Calculated properties

When an isolated slab with 8 metal-atom layers built from bulk P42/nmc HfO2 in the (100) orientation (indexed in a 3.6 × 3.6 × 5.2 Å basis, double-sided H2O adsorption, 1 per side per 37 Å² cell) is calculated with LDA on r2SCAN+rVV10 geometries (remark: the same calculation in r2SCAN+rVV10 missed its lab check; it may have no barrier to the lower form; rough, as the bare film leaves this phase; only metastable), the mean H2O uptake energy per molecule, relative to the adsorbate-free film (negative if downhill) is -1.663 eV. We ran LDA on r2SCAN+rVV10 geometries on an isolated slab with 8 metal-atom layers built from bulk P42/nmc Hf0.5Zr0.5O2 in the (112) orientation (Miller indices referred to a 3.6 × 3.6 × 5.2 Å cell, alternating Hf and Zr planes, 3 H2O adsorbed per 37 Å² cell on each surface) (remark: the same calculation in r2SCAN+rVV10 missed its lab check; it may have no barrier to the lower form; rough, as the bare film leaves this phase; only metastable) and found that its mean H2O uptake energy per molecule, relative to the adsorbate-free film (negative if downhill) is -1.638 eV. We ran PBEsol on r2SCAN+rVV10 geometries on a free-standing (111) film of 5 cation layers cut from polar orthorhombic (Pca21) ZrO2 (polar axis c, with 2 H2O taken up on each face per 46 Å² cell) (remark: the same calculation in r2SCAN+rVV10 missed its lab check; includes the effect of the field from its faces' net charge; it may have no barrier to the lower form; only metastable) and found that its mean H2O uptake energy per molecule, relative to the adsorbate-free film (negative if downhill) is -1.285 eV.